Calculated properties

ωB97M-V//r2SCAN+rVV10 run on GaF3 (01-12) facet at its site of sixfold coordination, reaction Ga(HCOO)2* + F* → Ga vacancy + GaF(HCOO)2(g) at a top Ga atom (originally bonded to 6 F), surface unit cell of 2.01 nm² (remark: not checked against measurements; a state may be metastable) finished: energy cost of releasing the etch product from the surface into the gas phase = 5.43 eV
rev-vdW-DF2//r2SCAN+rVV10 run on ScF3 (100) facet at its site of sixfold coordination, reaction Sc(HCOO)3* → Sc vacancy + Sc(HCOO)3(g) at a top Sc atom (originally bonded to 6 F), surface unit cell of 1.62 nm² (remark: not checked against measurements; a state may be metastable; includes a rearrangement of the surface; the vacancy's form may be peculiar to r2SCAN+rVV10) finished: energy cost of releasing the etch product from the surface into the gas phase = 4.59 eV
ωB97M-V//r2SCAN+rVV10 run on surface-fluorinated monoclinic ZrO2(-111) (F coverage: 18.0 atoms/nm²), reaction Zr(acac)2* + 2 F* → Zr vacancy + ZrF2(acac)2(g) at a top Zr atom (originally bonded to 6 F; already out on the surface, 6.4 Å from its lattice site), 1.33 nm² cell of a rebuilt version of the surface (remark: not checked against measurements; the last uptake includes an O atom's return to its site; the surface has many rebuilt forms, and lower ones may exist; the surface is metastable, as it has a lower form) finished: energy cost of releasing the etch product from the surface into the gas phase = 3.81 eV
r2SCAN+rVV10 run on amorphous ZrF4, reaction Zr(PMe3)* + 4 F* → Zr vacancy + ZrF4(PMe3)(g) at a top Zr atom (originally bonded to 6 F), 1.39 nm² cell (remark: not checked against measurements; one site of one small amorphous model) finished: energy cost of releasing the etch product from the surface into the gas phase = 3.56 eV
r2SCAN+rVV10 run on fluorinated α-Al2O3(0001), with 10.2 F per nm², reaction Al(PEt3)* + 3 F* → Al vacancy + AlF3(PEt3)(g) at a top Al atom (originally bonded to 3 F and 3 O), in a rebuilt form of the surface, 1.37 nm² cell (remark: not checked against measurements; the surface has many rebuilt forms, and lower ones may exist) finished: energy cost of releasing the etch product from the surface into the gas phase = 5.34 eV